Simulation summary

Cd2ZnS2Se [P3m1], (11-20) surface, d_slab = 8.3 Å by LDA (remark: doubtful: it includes the strain energy of another functional's geometry) → E_surf 0.42 J m-2